Calculated properties

## In2Ga2P3As(11-20) slab (No. 160), 4.1 Å thick film
DFT-PBE results
surface energy γ: 0.41 J m-2